{"compound": "PdY₂", "space_group": "Pnma, #62", "method": "DFT (r2SCAN)", "hyperbolic window width [eV]": 0.00, "mean imaginary dielectric constant ε₂ due to interband transitions at wavelengths of 800 to 2500 nm": 27}
{"compound": "Sn₄Ag₃CuLa₂", "space_group": "P4̄m2, #115", "method": "DFT (r2SCAN)", "hyperbolic window width [eV]": 0.00, "mean imaginary dielectric constant ε₂ due to interband transitions at wavelengths of 800 to 2500 nm": 25}